Calculated properties

r2SCAN+rVV10 gives a top Ag atom (originally bonded to 4 Cl) carrying 1 OCH3 (the surface has 1 Cl fewer) on (100) AgCl (1.81 nm² cell) (remark: the whole slab distorted, so it may not be the real surface) a Bader charge of the Ag atom of 0.58 e, a summed ligand Bader charge of -0.57 e, a displacement of the Ag atom toward the vacuum of -0.28 Å, a shortest surface bond of the Ag atom of 2.54 Å and a number of surface atoms still bonded to the Ag atom of 2.
r2SCAN+rVV10 gives interstitial Ag (Ag$_{\mathrm{i}}$) in tellurantimony (Sb$_2$Te$_3$) a silver Bader net charge at a total defect charge of +1 of 0.19 e.
r2SCAN+rVV10 gives interstitial Ag in zinc-blende CdTe (F-43m) a silver Bader net charge at a total defect charge of +1 of 0.18 e.
r²SCAN gives interstitial Ag in FeSi-type RuSi (P213) (remark: the guest may have taken a host atom's site) a silver Bader net charge at a total defect charge of +1 of -0.28 e.
r²SCAN predicts that Ag on Dy's site in Dy2O3 (Ia-3) (on the 8a site with 6 O neighbours at a mean 2.28 Å) (remark: this charge state isn't settled) has a silver Bader net charge at a total defect charge of 0 of 1.13 e.
r2SCAN+rVV10 gives interstitial Ag (Ag$_{\mathrm{i}}$) in 2H-MoTe$_2$ a silver Bader net charge at a total defect charge of +1 of 0.22 e and a silver Bader net charge at a total defect charge of 0 of 0.13 e.
r2SCAN+rVV10 predicts that Ag on Al's site in Al4Sb3As (P-43m) (an ordered alloy) has a silver Bader net charge at a total defect charge of -2 of -0.08 e.